Calculated properties

O vacancy with added H and OH near the interface of SiO2 on Si(001) (model 3), 0.3 Å from interface 1 on the Si side by r²SCAN (remark: one site in one model; a lower structure may be missing; not checked against measurements) => binding energy (positive if bound) relative to a free H atom and a free OH radical (charge 0 before and after) 6.62 eV, binding energy (positive if bound) relative to a free H atom and a free OH radical (Fermi level at the VBM of Si) 6.62 eV, binding energy (positive if bound) relative to a free H atom and a free OH radical (Fermi level at mid-gap of Si) 6.62 eV, binding energy (positive if bound) relative to a free H atom and a free OH radical (Fermi level at the CBM of Si) 6.62 eV
O vacancy with added H and OH near the interface of nitrided SiO2 on the polar faces of 4H-SiC, 0.9 Å deep in nitrided amorphous SiO2, counted from interface 1 (Si face (0001) of 4H-SiC) by HISS (remark: one site in one model; a lower structure may be missing; its rebonding leaves an atom further out short of a bond; the defect moves or rebonds away from this site; not checked against measurements) => binding energy (positive if bound) relative to a free H atom and a free OH radical (charge +1 before and after) 7.00 eV